DFT results

Compound	System	Functional	Remark	Result
wurtzite-type AlN with boron substituted on 4.17% of the cation sites	(0001) film at +2% biaxial strain, one quasi-random Al46B2N48 cell, single domain	r²SCAN	not checked against measurements	C$_{11}$ 373 GPa; C$_{12}$ 110 GPa; C$_{13}$ 105 GPa; C$_{33}$ 333 GPa; C$_{44}$ 131 GPa
N(CH$_3$)$_2$* dissociation to CH$_3$NCH$_2$* + H* at the (111) surface of rhodium	-	harmonic transition-state theory on rev-vdW-DF2	this method missed its lab check on barriers	log₁₀ of the forward rate constant k$_f$ (s⁻¹) at 200 °C 9.2; log₁₀ of the forward rate constant k$_f$ (s⁻¹) at 300 °C 9.8; log₁₀ of the forward rate constant k$_f$ (s⁻¹) at 400 °C 10.3; log10(k$_{rev}$/s⁻¹) at 300 °C, per site at unit coverages 6.4
non-polar orthorhombic (Pbcn) HfO2 with Sn on 18.8% of the cation sites	stress-free, one quasi-random Hf26Sn6O64 cell	r²SCAN	not checked against measurements	energy relative to the polar orthorhombic Pca2_1 phase -45.0 meV per formula unit
gas-phase dissociative electron attachment e⁻ + Hguan → CH3CHNHC(N(CH3)2)NCH(CH3)2⁻ + CH3	parent molecule: N,N'-diisopropyl-N'',N''-dimethylguanidine	ωB97M-V//ωB97X-D3(BJ)	not checked against measurements	E$_{th}$ (thermochemical, 0 K) 3.28 eV